Simulation summary

hexagonal cobalt monotelluride (#194) was studied in DFT (r2SCAN), where its density equals 8.30 g/cm³, its energy above competing phases equals 86 meV/atom, its cohesive energy equals 3.54 eV/atom and its states at Fermi level equals 0.31 per eV per atom. In experiments on it, the density is 8.8 g/cm³ (hexagonal, 298 K). Within a learned potential (on structures that it relaxed and DFT didn't), cubic iron orthovanadate (#215) (ion: H, by: interstitial, directions: 3) is found to have a migration barrier for interstitial H in all three directions, by a learned potential of 0.14 eV. Within hybrid DFT (HSE06), orthorhombic Ca5Sn2Te8 (#71) is found to have a calculated band gap of 0.00 eV. Within DFT (r2SCAN), rhombohedral Gd25Mo3O48 (#148) is found to have a volume of 14.2 Å³ per atom.